Calculated properties

Ta(CH₃)(NH)Cl on N-terminated ε-TaN(101̄1) | rev-vdW-DF2 (remark: some starts fell apart, so it may be short-lived) | closest Ta(ads)–N(surf) contact: 2.10 Å | d_min(Ta_ads-Ta_surf): 2.77 Å | closest C(ads)–Ta(surf) contact: 2.45 Å | closest H(ads)–Ta(surf) contact: 2.12 Å | closest N(ads)–Ta(surf) contact: 2.17 Å | Ta-C bond length of the adsorbed species: 2.21 Å
hydrolysis of the Si–N bond in the silicon nitride cluster model SiF₃-NHSiH₃ by water in aqueous solution, 6 additional explicit water molecules, pure water, associative pathway, not the lowest one found | ωB97M-V/C-PCM//B3LYP-D4 (remark: this method missed its lab check; rough, as a constrained structure stands in for a saddle; ωB97M-V's Si-N barriers are far below those from measured etch rates) | effective activation Gibbs energy at 25 °C (maximum rise above the lowest preceding minimum, reactants included): 34.6 kJ mol⁻¹
AlF3 adsorbed on Al/Ru-terminated RuAl(110) | rev-vdW-DF2 (remark: this method missed its lab check) | ΔE_ads (negative for stable adsorption): -1.66 eV | formation energy w.r.t. Al(s) + HF(g) + H₂(g): -5.38 eV
bilayer of GaSe-type GaInS2 (S-In-Ga-S from the bottom) on GaSe midway between AbbA BaaB and AbbA CbbC stacking, sites labeled bottom to top, uppercase for anions and lowercase for cations, strained to the same lattice parameter | rev-vdW-DF2 (remark: not checked against measurements) | Δφ (electrostatic potential in vacuum, above minus below): 228.8 mV
SnS-structured monolayer SnSiSSe with Si and Se uppermost and Sn and S lowermost, in a form that is relaxed from a start with the two planes slid opposite ways, and the metals close together between the chalcogens, on the polar form's lattice | DFT-r2SCAN (remark: not checked against measurements; the gap closes away from the polar form, so it's sensitive to the k-mesh) | energy relative to the polar phase: -281.35 meV per 4-atom cell
amorphous oxide of In and Zn in the atomic ratio 2:1, In atom (bonded to 6 O; 2.76 Å from the defect) at interstitial H (charge +1; as a hydroxyl; nearest metals In at 2.7 Å, In at 2.8 Å, Zn at 2.8 Å, In at 2.9 Å and In at 3.1 Å) | LAK on r2SCAN geometries (remark: such values missed their lab check, which had only other elements; a learned potential made the glass) | C_Q(¹¹⁵In): 117 MHz
zinc blende Al0.67Sc0.33N with Mg on 8.33% of the cation sites and Si on 8.33% of the cation sites, stress-free, one quasi-random Al24Sc16Si4Mg4N48 cell | r2SCAN+rVV10 (remark: not checked against measurements) | a-axis length: 4.538 Å
amorphous SiO2 with 4.1 OH per nm², C atom (in CH5OSi; bonded to 3 H and Si) of the adsorbed product of the step O-SiHMe(OEt)* + H2O → O-SiHMe(OH)* + EtOH (earlier: SiHMe(OEt)2 binds at O-H and loses OEt as EtOH), coverage 0.69 per nm² | PBEsol ΔSCF on r2SCAN+rVV10 geometries (remark: its lab check passed, but had no case like this; one small patch, and a learned potential made the glass; the surface is metastable, as it has a lower form; the product may have lower forms) | C 1s core ionization energy (relative to the vacuum level of the surface with no adsorbate, calibrated using one experimental peak): 290.16 eV
bare MgO(100) surface, one impact of a neutral 15 eV Ar atom, incident along the normal, aimed at a point 0.1 Å from the highest Mg atom, on a line that passes 0.10 Å from Mg at the top and 0.09 Å from O 2.1 Å below the top, slab at 0 K | r2SCAN molecular dynamics (remark: the total energy wasn't well conserved; one trajectory, not a mean) | peak recoil kinetic energy of any single Mg atom in the slab: 6.87 eV | peak recoil kinetic energy of any single O atom in the slab: 5.27 eV
gaseous GaMe(iBu), name: isobutyl(methyl)gallium | binary-encounter-Bethe (BEB) theory on G0W0 levels//ωB97X-D3(BJ) (remark: this method missed its lab check) | peak value of the total electron ionisation cross-section Q_ion: 19.0 Å²
amorphous-phase GeO₂, reaction Ge-O + CH3OH → Ge-OCH3 + H-O of one molecule with one Ge-O bond, product state for one 1.75 Å Ge–O bond chosen for a low-energy transition state, attacked Ge bonded to 4 O, leaving O bonded to 2 Ge with a bond angle of 113° | r2SCAN+rVV10 (remark: a learned potential made the glass; the attacked bond doesn't fully break) | r(Ge_attacked–O_leaving): 2.13 Å | interatomic distance from the attacked Ge center to the O of the reacting molecule: 1.77 Å | distance d(O–H) between the molecule's O and the H being transferred: 1.99 Å | d(O_leaving–H_transferred): 0.98 Å
amorphous mixed oxide of indium, gallium and zinc in the atomic proportions 5:1:6, In atom (bonded to 6 O; 2.81 Å from the defect) at interstitial H (charge +1; as a hydroxyl; nearest metals In at 2.6 Å, Zn at 2.7 Å, In at 2.8 Å, In at 2.8 Å and Ga at 2.9 Å) | HSE06 on r2SCAN geometries (remark: such values missed their lab check, which had only other elements; a learned potential made the glass) | C_Q(¹¹⁵In): 158 MHz